GW (G₀W₀@r²SCAN) gives Zn3SSe2 [I-4m2] (+2.4% biaxial strain in the (001) plane, other dimensions held) a computed smallest direct gap of 2.576 eV.
DFT-PBEsol gives AgIrCaBaN [Imma] a volume of 21.6 Å³/atom.
PET-OMat-S (machine-learned potential) predicts that Ag2RhSc [I4/mmm] has an elastic constant C44 of 61.58 GPa and a Poisson's ratio (Hill average) of 0.323.
DFT-PBEsol gives MoW2Nb3 [P2/m] an elastic Debye temperature of 350.4 K.